{"formula": "orthorhombic BaCu₂S₂(100) with an orthorhombic YF₃(010) overlayer", "xc": "r²SCAN+rVV10 with HSE06 band edges", "valence offset (film less substrate) [eV]": -7.24, "conduction offset (film less substrate) [eV]": 1.04}
{"formula": "hexagonal MoSe₂(0001) with a GaSe(0001) [P6₃/mmc] overlayer", "xc": "r²SCAN+rVV10 with HSE06 band edges", "valence offset (film less substrate) [eV]": -0.113, "conduction offset (film less substrate) [eV]": 0.279}
{"formula": "cubic HfO₂(111) with a cubic NaI(100) overlayer", "xc": "r²SCAN+rVV10 with HSE06 band edges", "valence offset (film less substrate) [eV]": 1.79, "conduction offset (film less substrate) [eV]": 0.822}
{"formula": "P63/mmc GaS(0001) on P42/nmc ZrO2(101)", "xc": "r²SCAN+rVV10 with HSE06 band edges", "valence offset (film less substrate) [eV]": 1.55, "conduction offset (film less substrate) [eV]": -1.87}
{"formula": "I41/a BaWO4(001) on Pa-3 RuS2(100)", "xc": "r²SCAN+rVV10 with HSE06 band edges", "valence offset (film less substrate) [eV]": -2.94, "conduction offset (film less substrate) [eV]": 1.53}
{"formula": "rhombohedral Al₂O₃(0001) with a rhombohedral Sb₂Te₂Se(0001) overlayer", "xc": "r²SCAN+rVV10 with HSE06 band edges", "valence offset (film less substrate) [eV]": 2.26, "conduction offset (film less substrate) [eV]": -5.73}
{"formula": "P-3m1 MgBe2N2(0001) on R-3c Al6Ge5(10-11)", "xc": "r²SCAN+rVV10 with HSE06 band edges", "valence offset (film less substrate) [eV]": -1.87, "conduction offset (film less substrate) [eV]": 2.75}
{"formula": "cubic Cu₃TaS₄(110) with a cubic ZnTe(110) overlayer", "xc": "r²SCAN+rVV10 with HSE06 band edges", "valence offset (film less substrate) [eV]": 0.657, "conduction offset (film less substrate) [eV]": -0.156}